At the r2SCAN ΔSCF on r2SCAN+rVV10 geometries level, a C atom (in C8H23N2Si; bonded to 3 H and C; 3.9 Å above the adsorbate-free surface's top heavy atom; one of 2 alike) of reacted SiH2(NEt2)2 (turned into C8H23N2Si (with H from the slab, on Ru)) on Ru(0001), with a full layer of H in fcc hollows (coverage 0.63 per nm²) (remark: its lab check passed, but had no case like this; other products may be lower; the hole is probably overscreened in this small cell) shows a C 1s BE (vs. EF, one-point calibration to experiment) of 284.90 eV.
According to r2SCAN ΔSCF on r2SCAN+rVV10 geometries, a C atom (bonded to 3 H and C) of intact adsorbed BuSH on clean m-HfO2(-111) (surface coverage 0.76 nm⁻²) (remark: its lab check passed, but had no case like this) has a C 1s binding energy (referenced to the vacuum level of the adsorbate-free surface, calibrated to one measured line) of 289.77 eV.
According to PBEsol ΔSCF on r2SCAN+rVV10 geometries, a C atom (in C4H10Al; bonded to 3 H and C; 4.0 Å above the adsorbate-free surface's top heavy atom) of reacted AlEt3 (split into C4H10Al (on O) and C2H5 (on Zn)) on hydroxylated wurtzite ZnO(0001), with 5.6 bridging OH per nm² (coverage 0.92 per nm²) (remark: its lab check passed, but had no case like this; the slab has an unscreened polarization field; the slab's own field lowers the top's lines by roughly 0.2 eV against the substrate's; other products may be lower) has a C 1s binding energy (referenced to the vacuum level of the adsorbate-free surface, calibrated to one measured line) of 288.03 eV.
According to r2SCAN ΔSCF on r2SCAN+rVV10 geometries, a C atom (in C5H7O2, which has no bond to the surface; bonded to H and 2 C) of reacted acetylacetone (enol) (split into C5H7O2 (with no bond to the surface) and H (on N)) on GaN(10-10), with one NH2 on each top Ga and one H on each top N (coverage 1.01 per nm²) (remark: its lab check passed, but had no case like this; other products may be lower) has a C 1s binding energy (referenced to the vacuum level of the adsorbate-free surface, calibrated to one measured line) of 288.05 eV.
At the RPBE ΔSCF on r2SCAN+rVV10 geometries level, a C atom (bonded to 2 H, N and C; one of 4 alike) of intact adsorbed Zr(NEtMe)4 on Mo(110) (clean surface) (surface coverage 0.65 nm⁻²) (remark: its lab check passed, but had no case like this) shows a C 1s BE (vs. EF, one-point calibration to experiment) of 285.56 eV.
At the HSE06 ΔSCF on r2SCAN+rVV10 geometries level, a C atom (in a molecule with no bond to the surface; bonded to 2 H, N and C) of intact adsorbed (3-aminopropyl)triethoxysilane on α-cristobalite SiO2(101) slab terminated by 2.4 Me3SiO and 2.4 OH groups per nm² of surface (surface coverage 0.61 nm⁻²) (remark: its lab check passed, but had no case like this; one of several forms of this termination) shows a C 1s binding energy (referenced to the vacuum level of the adsorbate-free surface, calibrated to one measured line) of 290.47 eV.
At the HSE06 ΔSCF on r2SCAN+rVV10 geometries level, a C atom (in C4H12N2Ti; bonded to 3 H and N; one of 4 alike) of the adsorbed product of the step O-H* + O-Ti(NMe2)3* → (O)2Ti(NMe2)2* + HNMe2 (earlier: Ti(NMe2)4 binds at O-H and loses NMe2 as HNMe2) on hydroxylated hexagonal La2O3(0001) (10.0 OH/nm²) (surface coverage 0.83 nm⁻²) (remark: its lab check passed, but had no case like this; one of several forms of this termination; the surface is metastable, as it has a lower form; the product may have lower forms; a little less sure, as it converged slowly) shows a C 1s binding energy (referenced to the vacuum level of the adsorbate-free surface, calibrated to one measured line) of 289.81 eV.
According to HSE06 ΔSCF on r2SCAN+rVV10 geometries, a C atom (in C4H10Ga; bonded to 3 H and C; 2.4 Å above the adsorbate-free surface's top heavy atom) of reacted GaEt3 (split into C4H10Ga (on O) and C2H5 (on Ga)) on bare β-Ga2O3 (010) surface (surface coverage 0.73 nm⁻²) (remark: its lab check passed, but had no case like this; the surface is metastable, as it has a lower form; other products may be lower) has a C 1s binding energy (referenced to the vacuum level of the adsorbate-free surface, calibrated to one measured line) of 290.10 eV.
At the HSE06 ΔSCF on r2SCAN+rVV10 geometries level, a C atom (bonded to 4 F) of intact adsorbed CF4 on bare monoclinic ZrO2(-111) (coverage 0.75 per nm²) (remark: its lab check passed, but had no case like this; less sure, as electrons probably drifted into a level that the hole pulls down) shows a C 1s binding energy (referenced to the vacuum level of the adsorbate-free surface, calibrated to one measured line) of 301.57 eV.
According to PBEsol ΔSCF on r2SCAN+rVV10 geometries, a C atom (in C5H2F6O2; bonded to O and 2 C, and to Si of the surface) of reacted hexafluoroacetylacetone (enol) (inserted into a surface Si-Si bond) on (NH2 + H)/Si(100)-(2×1) (one pair per dimer, all NH2 on one side of the row) (surface coverage 0.85 nm⁻²) (remark: its lab check passed, but had no case like this; other products may be lower) has a C 1s binding energy (referenced to the vacuum level of the adsorbate-free surface, calibrated to one measured line) of 291.03 eV.
According to r2SCAN ΔSCF on r2SCAN+rVV10 geometries, a C atom (bonded to 3 H and O; one of 3 alike) of intact adsorbed Si(nPr)(OMe)3 on hydroxylated (001) surface of anatase TiO2 with 4.7 terminal OH groups per nm² (surface coverage 0.78 nm⁻²) (remark: its lab check passed, but had no case like this; the real surface's full reconstruction is left out) has a C 1s binding energy (referenced to the vacuum level of the adsorbate-free surface, calibrated to one measured line) of 291.97 eV.
According to PBEsol ΔSCF on r2SCAN+rVV10 geometries, a C atom (bonded to 3 H and In; one of 2 alike) of intact adsorbed (3-dimethylaminopropyl)dimethylindium on bare Cu(111) (coverage 1.14 per nm²) (remark: its lab check passed, but had no case like this; partly dissociated, with a bond stretched by over 18%; at best metastable, as a reacted form is lower) has a C 1s BE (vs. EF, one-point calibration to experiment) of 282.81 eV.
At the HSE06 ΔSCF on r2SCAN+rVV10 geometries level, a C atom (in CH3; bonded to 3 H, and to Si of the surface) of reacted InMe3 (split into CH3In (on C and Si), CH3 (on Si) and CH3 (on C)) on bare 4H-SiC(11-20) (coverage 0.93 per nm²) (remark: its lab check passed, but had no case like this; other products may be lower) shows a C 1s binding energy (referenced to the vacuum level of the adsorbate-free surface, calibrated to one measured line) of 288.70 eV and a binding energy offset of the carbon 1s photoemission peak from the substrate's own peak of 0.80 eV.
According to r2SCAN ΔSCF on r2SCAN+rVV10 geometries, a C atom (in a molecule with no bond to the surface; bonded to O and 3 C; one of 4 alike) of intact adsorbed Hf(OtBu)4 on hydroxylated α-Al2O3(0001), with 15.3 bridging OH per nm² (coverage 0.73 per nm²) (remark: its lab check passed, but had no case like this) has a C 1s binding energy (referenced to the vacuum level of the adsorbate-free surface, calibrated to one measured line) of 291.12 eV.
According to PBEsol ΔSCF on r2SCAN+rVV10 geometries, a C atom (in CH3; bonded to 3 H, and to 3 Co of the surface) of the adsorbed product of the step NMe2* → NMe* + CH3* (earlier: NMe2 is adsorbed alone) on Co(0001) (clean surface) (surface coverage 1.19 nm⁻²) (remark: its lab check passed, but had no case like this; the product may have lower forms) has a C 1s BE (vs. EF, one-point calibration to experiment) of 283.96 eV.
According to HSE06 ΔSCF on r2SCAN+rVV10 geometries, a C atom (in a molecule with no bond to the surface; bonded to 3 H and C) of intact adsorbed Si(nPr)(OMe)3 on (0001) surface of β-Si3N4 with NH2 and NH coverages of 6.0 and 6.0 nm⁻² (surface coverage 0.67 nm⁻²) (remark: its lab check passed, but had no case like this) has a C 1s binding energy (referenced to the vacuum level of the adsorbate-free surface, calibrated to one measured line) of 289.38 eV.